{"compound": "Na-Ca-Ga compound NaCa2Ga4", "space_group": "Immm", "system": "-2.25% equibiaxial strain in (100), other strain components zero", "method": "vdW-DF-cx", "density of states within about 0.2 eV of the Fermi level [states/eV per atom]": 0.444}
{"compound": "La2NP", "space_group": "P4/nmm", "system": "external pressure of 2 GPa", "method": "DFT-PBEsol", "density of states within about 0.2 eV of the Fermi level [states/eV per atom]": 0.172}
{"compound": "Zr4C2PSe", "space_group": "P-6m2", "system": "in the unit cell of Ti4C2PSe", "method": "r2SCAN+rVV10", "density of states within about 0.2 eV of the Fermi level [states/eV per atom]": 0.320}
{"compound": "Ru-Ag-Cu compound RuAg3Cu4", "space_group": "P2/m", "method": "DFT-PBEsol", "density of states within about 0.2 eV of the Fermi level [states/eV per atom]": 0.417, "shear modulus (Hill average) [GPa]": 56.22, "Young's modulus (Hill average) [GPa]": 151.1, "Poisson's ratio (Hill average)": 0.344, "longitudinal speed of sound in a polycrystal [km/s]": 4.794, "transverse speed of sound in a polycrystal [km/s]": 2.339}